| Crystal | Space group | System | Method | Remark | Result |
|---|---|---|---|---|---|
| amorphous InGaZnO4 generated with a cooling rate of 270 K/ps | - | O atom (bonded to 3 In and 1 Ga; 3.78 Å from the defect) at interstitial H (charge +1; as a hydroxyl; nearest metals Ga at 2.3 Å, Zn at 2.5 Å, Zn at 2.7 Å, In at 2.8 Å and In at 3.5 Å) | HSE06 on r2SCAN geometries | such values missed their lab check; a learned potential made the glass; includes a lasting rearrangement of the glass | nuclear quadrupole coupling constant C_Q of ¹⁷O 2.67 MHz |
| α-quartz SiO2 | P3221 | As on Si's site next to B on Si's site, charge +1, spin 1/2, about C1 symmetry, nucleus: B with 4 O at 1.38 to 1.51 Å, part of the defect, 1.49 Å from the atom with the most spin | HSE06 | HSE06, which gave the structure, may spread the hole too far | ¹¹B quadrupolar coupling constant CQ -1.19 MHz; ηQ 0.32; spin-up minus spin-down electron count in the atom's Voronoi cell -0.018 electrons; s contribution to the site's PAW-sphere spin magnetisation -0.005 electrons; integrated p spin density inside the atomic PAW sphere -0.014 electrons |